At the r2SCAN level, Ni₄Pt₅Co (space group P4/mmm, No. 123) shows a magnetic moment of 0.78 μB per atom.
At the LDA level, oxygen at the selenium position (OSe) in stannite-type SnZnCu₂Se₄ (1 in 16) (remark: doubtful: it includes the strain energy of another functional's geometry) shows a ΔE_sub of -0.97 eV.
At the r2SCAN level, a neutral sulfur vacancy (VS) (site 9 of 9) in a sheet of Sn₄HfS₉Se (30-atom cell) shows an E_vac − E_VBM of 5.76 eV.
According to MS0, W₂NbTa (space group P4mm, No. 99) has an average volume per atom of 16.5 Å^3/atom.
According to HSE06, the RhMnTiGe(110) surface (space group F-43m, No. 216) (10.5 Å film) (remark: doubtful) has a calculated bandgap of 0.00 eV.
According to EV93, a neutral Pd vacancy (13-fold site) in La2Rh2Pd4B (space group P4/mmm) (36-atom cell) has a DOS within ~0.4 eV of EF of 0.212 states/eV per atom.
At the PET-MAD-S 1.6 (machine-learned potential) level, ZrAg₂Sr₂S₅ (space group C2/m, No. 12) shows a bulk modulus B0 of 65 GPa.
At the PBEsol level, the (010) surface of Ni7Al3 (space group C2/m) (3.6 Å film) shows an E_surf of 2.39 J m-2.
According to r2SCAN, KFr₃Br₄ (space group Cmmm, No. 65) has a me* of 0.36 m₀.
At the MVS level, Pd substituting for Ru in NbRuCu4 (space group F-43m) (12.5% Pd) shows a DOS within ~0.4 eV of EF of 0.536 states/eV per atom.
According to PBEsol, Ni₂Co₅Rh (space group Pmmn, No. 59) has an average volume per atom of 10.9 Å^3/atom.
According to PBEsol, a slab cut parallel to the (100) plane of SnInPd₂Sr (about 9 Å thick (on the ordered crystal's own axes), with Pb for the outermost Sn) has a DOS within ~0.2 eV of EF of 0.587 states/eV per atom.
At the AM05 level, the (101) surface of RhPd5 (space group P4/mmm) (8.0 Å film) shows a calculated bandgap of 0.00 eV.
According to vdW-DF-cx, In substituting for Ti in 1T-TiTe2 (space group P-3m1) (1 in 9) (remark: doubtful: it includes the strain energy of another functional's geometry) has a ΔE_sub of 2.42 eV.
At the PBEsol level, the NiSrSiN(100) surface (space group P4/nmm, No. 129) (5.6 Å film) shows a calculated bandgap of 0.00 eV.
At the r2SCAN level, Ta₂Zr₄Si₅ (space group C2/m, No. 12) shows a DOS within ~0.4 eV of EF of 0.428 states/eV per atom, a shear modulus (VRH average) of 48.79 GPa, a VRH Young's modulus of 126.2 GPa, a νH of 0.293, a longitudinal acoustic velocity (polycrystalline average) of 5.018 km/s and a polycrystalline transverse sound velocity of 2.715 km/s.
At the r2SCAN level, TiTaRuAl5 (space group P4/mmm) shows an average volume per atom of 15.3 Å^3/atom.
According to MS0, the Bi₅Sn₂Sr₄(001) surface (space group P2/m, No. 10) (9.9 Å film) (remark: doubtful: it includes the strain energy of another functional's geometry) has an E_surf of 0.50 J m-2.
At the HSE06 level, antimony at the indium position (SbIn) in alpha-InCuSe₂ (1 in 8) (remark: doubtful: it includes the strain energy of another functional's geometry) shows a ΔE_sub of 2.19 eV.
According to PBEsol, the (100) surface of Sc2S2Se (space group Immm) (3.7 Å film) has an E_vac − E_VBM of 5.59 eV.
According to PBEsol, Sr3InO (space group Pm-3m) has a bulk modulus B0 of 43 GPa.
At the HSE06 level, V substituting for Hf in BaHfS3 (space group Cmmm) (1 in 6) shows a calculated widest band gap in the vicinity of the Fermi level of 0.986 eV, a calculated gap between the highest occupied and lowest unoccupied levels of 0.986 eV, a M_tot per cell of 1 μ_B and a largest atomic spin magnetic moment of 1.131 μ_B.
At the PBEsol level, Ni₄Co (space group I4/m, No. 87) shows a formation enthalpy of 0.00 eV atom⁻¹.
According to MACE-MPA-0 (machine-learned potential), La₈Sb₄AsS₃ (space group C2/m, No. 12) has a bulk modulus B0 of 59 GPa.
At the LDA level, BaZnSi (space group P63/mmc) shows a DOS within ~0.4 eV of EF of 0.445 states/eV per atom.
According to HSE06, a slab cut parallel to the (001) plane of PtNi (about 8 Å thick, with Co for the outermost Ni) (remark: doubtful: the cells may be in different spin or electronic states, so their differences needn't come from the stated change) has a DOS within ~0.2 eV of EF of 0.278 states/eV per atom, a degree of spin polarisation around EF of -33.52 % and a largest atomic spin magnetic moment of 2.514 μ_B.
At the r2SCAN level, a neutral Sc-on-In antisite (site 2 of 3) in Sc3In3AlN7 (space group R3m) (42-atom cell, from the pure elements) shows a formation enthalpy of -4.63 eV.
At the HSEsol level, Zn₂CuY₃ (space group P4/mmm, No. 123) shows an average volume per atom of 21.7 Å^3/atom.
According to evGW0@r²SCAN, ZnCd₂S₃ (space group Cc, No. 9) has a calculated bandgap of 2.58 eV.
At the HSE06 level, cadmium at the strontium position (CdSr) in CuSr₂O₃ (space group Immm, No. 71) (1 in 10) (remark: doubtful: it includes the strain energy of another functional's geometry) shows a ΔE_sub of 4.14 eV.
According to rev-vdW-DF2, W₃NbS₅Se₃ (space group P3m1, No. 156) has a DOS within ~0.4 eV of EF of 0.214 states/eV per atom.
According to PBEsol, GaIn₄P₂As₃ (space group C2, No. 5) (remark: without LO-TO splitting) has a highest-frequency Γ mode without LO–TO splitting of 339 1/cm.